Calculated properties

According to r2SCAN meta-GGA, Ga5AlN6 (P3m1, #156) has a computed band gap Eg of 2.78 eV.